H|Ge2Si1|H at +1.5% strain with 8×10¹² holes per cm²
functional: VASP (PBE, rigid bands)
Stark-induced change in the band gap: 45 meV